First-principles data

At the rev-vdW-DF2//r2SCAN+rVV10 level, the reaction Hf-O-H* + GaMe3 → Hf-O-GaMe2* + CH4 (next cycle's ligand exchange; following O-H* + HfCl4 → O-HfCl3* + HCl and then O-HfCl3* + H2O → O-HfCl2(OH)* + HCl and then O-HfCl2(OH)* + H2O → O-HfCl(OH)2* + HCl and then O-HfCl(OH)2* + H2O → O-Hf(OH)3* + HCl; the grafted Hf is bonded to one O and one OH of the surface) on α-cristobalite SiO2(101) with 4.9 single Si-OH groups per nm² (1.63 nm² cell) (remark: not checked against measurements) shows a binding energy before reaction (negative if bound) of -0.69 eV, a net reaction energy including product desorption, from separated reactants to separated products of -1.35 eV, a best-site reaction energy including product desorption, from separated reactants to separated products (best of the sites found) of -1.46 eV, an E(adsorbed products) − E(separated reactants), before desorption of -1.43 eV and an energy required to desorb the gaseous product of 0.09 eV.
According to RPBE//r2SCAN+rVV10, the reaction B2H6(g) → BH3* + BH3(g) (dissociative adsorption; one BH3 stays on the Ge rest atom) at an adatom and the nearest rest atom (bare Ge and bare Ge) on clean (111) surface of germanium in its 2×2 adatom reconstruction (1.66 nm² cell) (remark: not checked against measurements) has a binding energy before reaction (negative if bound) of 0.16 eV and a net reaction energy including product desorption, from separated reactants to separated products of 1.08 eV.
According to HSE06-D3(BJ)//r2SCAN+rVV10, the etch step (*Si)(*SiH)2SiH + H2(g) → (*SiH)2SiH2 + *SiH (H2 breaking the Si-Si back bond) on hydrogen-terminated silicon (110) with one Si-H bond per top-layer atom (1.25 nm² cell) (remark: not checked against measurements) has a binding energy of the reactant to the surface (negative if bound) of -0.05 eV and a product energy relative to the separated reactants of 0.45 eV.
At the HSE06-D3(BJ)//r2SCAN+rVV10 level, the etch step (*N)2SiF2 + H2O(g) → (*N)SiF2(OH) + *NH (H2O breaking the Si-N back bond; once the site has reacted with 1 HF; the site also has a dative bond to *NH2) on Si3N4(0001) (β phase) covered by NH2 at 6.0 per nm² and NH at 6.0 per nm² (1.50 nm² cell) (remark: not checked against measurements) shows an initial-state adsorption energy E_ads (negative values indicate binding) of -0.55 eV and a reaction energy relative to the separated reactants of -0.54 eV.
At the HSE06-D3(BJ)//r2SCAN+rVV10 with a CCSD(T) cluster correction level, the reaction H2(g) + Cl* → H* + HCl(g) (exchange with a surface group; the two bonds swap partners) at a surface Ge atom next to Si on Cl-terminated Si(001)-(2×1) (2.36 nm² cell) (remark: not checked against measurements) shows a binding energy before reaction (negative if bound) of -0.04 eV.
According to RPBE//r2SCAN+rVV10, the reaction SiH2Cl2(g) → SiH2Cl* + Cl* (dissociative adsorption) at the two atoms of one dimer (bare Si and bare Si) on H-terminated Si(001)-(2×1) apart from the reaction site, with one Sn atom in the nearest equivalent top-layer site not bonded to the reaction site (2.36 nm² cell) (remark: not checked against measurements) has a binding energy before reaction (negative if bound) of 0.12 eV and a reaction energy from separated reactants to product of -1.65 eV.
According to rev-vdW-DF2//r2SCAN+rVV10, the reaction O-H* + SiMe3(NMe2) → O-SiMe3* + HNMe2 (first ligand exchange) on 4H-SiC(0001), with one OH on each top Si atom (0.98 nm² cell) (remark: not checked against measurements; on the hexagonally stacked one of this polytype's two terraces) has a binding energy before reaction (negative if bound) of -0.55 eV, a net reaction energy including product desorption, from separated reactants to separated products of -0.32 eV, an E(adsorbed products) − E(separated reactants), before desorption of -0.91 eV and an energy required to desorb the gaseous product of 0.59 eV.